Task: estimate the PBE result for a sheet of Cu2Sb2Se5 (+1% biaxial strain in its plane).
Answer: average DOS within approximately ±0.2 eV of the Fermi level 0.662 states/eV per atom, strain energy 1.110 meV per atom and average in-plane stress σ2D (+ tensile, − compressive) 1.415 N/m

Task: estimate the MACE-MPA-0 (machine-learned potential) result for GaAlO3 in Cm (-1% biaxial strain in the (010) plane).
Answer: volume per atom 10 A^3/atom

Task: estimate the r2SCAN result for TaNbC2 in P-3m1 (on the lattice of TaMoC2).
Answer: average DOS within approximately ±0.2 eV of the Fermi level 0.580 states/eV per atom and mean Fermi speed 3.957 10⁵ m/s

Task: estimate the PET-OMat-S+D3(BJ) (machine-learned potential) result for matlockite-type LaOI (remark: doubtful: it relaxed to a cell whose proportions differ from the given one's by over 8%).
Answer: K0 30 GPa